DFT results

- the reaction CH3CH2CH2C* → CH3CH2CHC* + H* on Ir(100): r2SCAN+rVV10//rev-vdW-DF2 (remark: not checked against measurements) reaction energy (each species adsorbed separately) -0.18 eV
- reaction Rh(hfac)(CO)2* → Rh(CO)2* + hfac* on Rh(111) precovered with 2.5 I per nm², 1.57 nm² cell, hfac: hexafluoroacetylacetonate: rev-vdW-DF2 (remark: this method puts whole depositions too far uphill; a ligand is bound by another atom than usual) reaction energy (each species adsorbed separately) -0.04 eV